Within DFT (r2SCAN), rhombohedral MnTiCl6 (R-3, #148) is found to have a volume per atom of 22.6 Å³ per atom.

hexagonal MgCd5Se6 (P-62m, #189) was studied in DFT (PBEsol), where its ΔH_f equals -0.59 eV per atom.